1. amorphous AlMgON (24 at.% Al, 21.3 at.% Mg, 49.8 at.% O and 4.9 at.% N): r2SCAN+rVV10 (remark: a learned potential made the glass) Cahill-Pohl minimum thermal conductivity at 300 K 1.4 W/(m K), Cahill-Pohl minimum thermal conductivity at high temperature 1.7 W/(m K), longitudinal speed of sound 7.58 km/s, transverse speed of sound 4.16 km/s
2. amorphous Zn65Mg21Ga7W7 oxide: r2SCAN+rVV10 (remark: a learned potential made the glass) Cahill-Pohl minimum thermal conductivity at 300 K 0.98 W/(m K), Cahill-Pohl minimum thermal conductivity at high temperature 1.1 W/(m K), longitudinal speed of sound 5.25 km/s, transverse speed of sound 2.58 km/s
3. amorphous tin gallium zinc oxide (Ga/(Sn+Ga+Zn) = 0.16, Zn/(Sn+Ga+Zn) = 0.13): r2SCAN+rVV10 (remark: a learned potential made the glass) Cahill-Pohl minimum thermal conductivity at 300 K 0.95 W/(m K), Cahill-Pohl minimum thermal conductivity at high temperature 1.1 W/(m K), longitudinal speed of sound 5.06 km/s, transverse speed of sound 2.64 km/s
4. amorphous aluminum tantalum oxide (Ta/(Al+Ta) = 0.28): r2SCAN+rVV10 (remark: a learned potential made the glass) Cahill-Pohl minimum thermal conductivity at 300 K 1.1 W/(m K), Cahill-Pohl minimum thermal conductivity at high temperature 1.2 W/(m K), longitudinal speed of sound 5.47 km/s, transverse speed of sound 3.08 km/s
5. amorphous hafnium magnesium niobium aluminum oxide (Mg/(Hf+Mg+Nb+Al) = 0.19, Nb/(Hf+Mg+Nb+Al) = 0.1, Al/(Hf+Mg+Nb+Al) = 0.07): r2SCAN+rVV10 (remark: a learned potential made the glass) Cahill-Pohl minimum thermal conductivity at 300 K 0.97 W/(m K), Cahill-Pohl minimum thermal conductivity at high temperature 1.1 W/(m K), longitudinal speed of sound 5.01 km/s, transverse speed of sound 2.59 km/s
6. amorphous B0.544N0.456:H (32 at.% H, 2.618 g/cc): r2SCAN+rVV10 (remark: a learned potential made the glass; the glass is under strong stress) Cahill-Pohl minimum thermal conductivity at 300 K 2.0 W/(m K), Cahill-Pohl minimum thermal conductivity at high temperature 5.0 W/(m K), longitudinal speed of sound 13.0 km/s, transverse speed of sound 7.56 km/s
7. amorphous Te-Ge-Si (12 at.% Ge and 8 at.% Si, balance Te): r2SCAN+rVV10 (remark: a learned potential made the glass; its conductivities tend to be high) Cahill-Pohl minimum thermal conductivity at 300 K 0.23 W/(m K), Cahill-Pohl minimum thermal conductivity at high temperature 0.24 W/(m K), longitudinal speed of sound 2.21 km/s, transverse speed of sound 1.19 km/s
8. amorphous Ga2O3: r2SCAN+rVV10 (remark: a learned potential made the glass) Cahill-Pohl minimum thermal conductivity at 300 K 1.1 W/(m K), Cahill-Pohl minimum thermal conductivity at high temperature 1.3 W/(m K), longitudinal speed of sound 5.72 km/s, transverse speed of sound 2.97 km/s
9. amorphous tantalum hafnium lanthanum oxide (Hf/(Ta+Hf+La) = 0.19, La/(Ta+Hf+La) = 0.08): r2SCAN+rVV10 (remark: a learned potential made the glass) Cahill-Pohl minimum thermal conductivity at 300 K 0.72 W/(m K), Cahill-Pohl minimum thermal conductivity at high temperature 0.77 W/(m K), longitudinal speed of sound 3.83 km/s, transverse speed of sound 2.07 km/s
10. amorphous Sb11Te89: r2SCAN+rVV10 (remark: a learned potential made the glass; its conductivities tend to be high) Cahill-Pohl minimum thermal conductivity at 300 K 0.23 W/(m K), Cahill-Pohl minimum thermal conductivity at high temperature 0.23 W/(m K), longitudinal speed of sound 2.19 km/s, transverse speed of sound 1.15 km/s
11. amorphous zinc magnesium gallium aluminum oxide (Mg/(Zn+Mg+Ga+Al) = 0.2, Ga/(Zn+Mg+Ga+Al) = 0.14, Al/(Zn+Mg+Ga+Al) = 0.09): r2SCAN+rVV10 (remark: a learned potential made the glass) Cahill-Pohl minimum thermal conductivity at 300 K 1.1 W/(m K), Cahill-Pohl minimum thermal conductivity at high temperature 1.2 W/(m K), longitudinal speed of sound 5.69 km/s, transverse speed of sound 2.87 km/s
12. amorphous AlBaSiLaON (21.5 at.% Al, 10.3 at.% Ba, 7.7 at.% Si, 3.4 at.% La, 44.4 at.% O and 12.5 at.% N): r2SCAN+rVV10 (remark: a learned potential made the glass) Cahill-Pohl minimum thermal conductivity at 300 K 0.92 W/(m K), Cahill-Pohl minimum thermal conductivity at high temperature 1.0 W/(m K), longitudinal speed of sound 5.38 km/s, transverse speed of sound 2.91 km/s
13. amorphous Si-Ti-Ge-O (cation ratio Si:Ti:Ge = 42:32:26): r2SCAN+rVV10 (remark: a learned potential made the glass) Cahill-Pohl minimum thermal conductivity at 300 K 0.94 W/(m K), Cahill-Pohl minimum thermal conductivity at high temperature 1.1 W/(m K), longitudinal speed of sound 5.15 km/s, transverse speed of sound 2.91 km/s
14. amorphous aluminum lanthanum boron silicon oxide (La/(Al+La+B+Si) = 0.24, B/(Al+La+B+Si) = 0.16, Si/(Al+La+B+Si) = 0.14): r2SCAN+rVV10 (remark: a learned potential made the glass) Cahill-Pohl minimum thermal conductivity at 300 K 1.0 W/(m K), Cahill-Pohl minimum thermal conductivity at high temperature 1.2 W/(m K), longitudinal speed of sound 5.65 km/s, transverse speed of sound 3.05 km/s
15. amorphous SiLaZrON (30.3 at.% Si, 5.7 at.% La, 1.9 at.% Zr, 40.4 at.% O and 21.7 at.% N): r2SCAN+rVV10 (remark: a learned potential made the glass) Cahill-Pohl minimum thermal conductivity at 300 K 1.2 W/(m K), Cahill-Pohl minimum thermal conductivity at high temperature 1.4 W/(m K), longitudinal speed of sound 6.52 km/s, transverse speed of sound 3.67 km/s
16. amorphous Zr90Hf10 oxide: r2SCAN+rVV10 (remark: a learned potential made the glass) Cahill-Pohl minimum thermal conductivity at 300 K 1.1 W/(m K), Cahill-Pohl minimum thermal conductivity at high temperature 1.3 W/(m K), longitudinal speed of sound 5.94 km/s, transverse speed of sound 3.06 km/s
17. amorphous ITZO (Sn:In:Zn = 70:20:10): r2SCAN+rVV10 (remark: a learned potential made the glass) Cahill-Pohl minimum thermal conductivity at 300 K 0.93 W/(m K), Cahill-Pohl minimum thermal conductivity at high temperature 1.0 W/(m K), longitudinal speed of sound 5.01 km/s, transverse speed of sound 2.60 km/s
18. amorphous hafnium lanthanum oxide (La/(Hf+La) = 0.38): r2SCAN+rVV10 (remark: a learned potential made the glass) Cahill-Pohl minimum thermal conductivity at 300 K 0.79 W/(m K), Cahill-Pohl minimum thermal conductivity at high temperature 0.85 W/(m K), longitudinal speed of sound 4.42 km/s, transverse speed of sound 2.26 km/s
19. amorphous Ge-Se-As (35 at.% Se and 30 at.% As, balance Ge): r2SCAN+rVV10 (remark: a learned potential made the glass; its conductivities tend to be high) Cahill-Pohl minimum thermal conductivity at 300 K 0.37 W/(m K), Cahill-Pohl minimum thermal conductivity at high temperature 0.38 W/(m K), longitudinal speed of sound 2.86 km/s, transverse speed of sound 1.60 km/s
20. amorphous Si73H27 at 2.090 g/cm³: r2SCAN+rVV10 (remark: a learned potential made the glass) Cahill-Pohl minimum thermal conductivity at 300 K 1.1 W/(m K), Cahill-Pohl minimum thermal conductivity at high temperature 1.3 W/(m K), longitudinal speed of sound 6.89 km/s, transverse speed of sound 3.95 km/s
21. amorphous Ge-Te-As (31 at.% Te and 28 at.% As, balance Ge): r2SCAN+rVV10 (remark: a learned potential made the glass; its conductivities tend to be high) Cahill-Pohl minimum thermal conductivity at 300 K 0.36 W/(m K), Cahill-Pohl minimum thermal conductivity at high temperature 0.36 W/(m K), longitudinal speed of sound 2.85 km/s, transverse speed of sound 1.60 km/s
22. amorphous Se-Ga-Ge (26 at.% Ga and 25 at.% Ge, balance Se): r2SCAN+rVV10 (remark: a learned potential made the glass; its conductivities tend to be high) Cahill-Pohl minimum thermal conductivity at 300 K 0.44 W/(m K), Cahill-Pohl minimum thermal conductivity at high temperature 0.45 W/(m K), longitudinal speed of sound 3.30 km/s, transverse speed of sound 1.86 km/s
23. amorphous LaHfON (23.3 at.% La, 16.9 at.% Hf, 41.9 at.% O and 17.9 at.% N): r2SCAN+rVV10 (remark: a learned potential made the glass) Cahill-Pohl minimum thermal conductivity at 300 K 0.73 W/(m K), Cahill-Pohl minimum thermal conductivity at high temperature 0.78 W/(m K), longitudinal speed of sound 4.44 km/s, transverse speed of sound 2.25 km/s
24. amorphous Hf56Zr20La19Y5 oxide: r2SCAN+rVV10 (remark: a learned potential made the glass) Cahill-Pohl minimum thermal conductivity at 300 K 0.88 W/(m K), Cahill-Pohl minimum thermal conductivity at high temperature 0.97 W/(m K), longitudinal speed of sound 4.83 km/s, transverse speed of sound 2.45 km/s